First-principles data

Calculations on holes in trigonal AlGeTe₃ in P3̄1m with r2SCAN with spin–orbit coupling (remark: The undoped crystal's own electrons and holes change the coefficient by 10 μV/K or more up to 10¹⁸ per cm³ at 900 K, and the second set's often at heavier doping and lower temperature too. Those values hang on the gap, and on giving electrons and holes the same relaxation time. r2SCAN usually makes a gap too narrow. HSE06 gives these bands a gap of 1.39 eV) yield a highest power factor over relaxation time (with a coefficient of at least 100 microvolt per K, 300 K) of 19 ×10¹⁰ W/(m K² s).

Calculations on tetragonal MgSnSb₂ in I4̄2d with r2SCAN+rVV10 (remark: without LO-TO splitting) yield a highest zone-center phonon of 259 cm⁻¹.